Simulation summary

With DFT (r2SCAN), we obtain for tetragonal YTh [P4/mmm] a heat of formation of 0.1 eV atom⁻¹. With r2SCAN+rVV10, we obtain for monoclinic UO₂(SO₃) [P2₁/m] a heat of formation of -2.4 eV atom⁻¹. When UO2(SO3) (phase not stated) is measured, the formation enthalpy is -1661 kJ/mol, or -2.4593 eV/atom (298.15 K, solution calorimetry).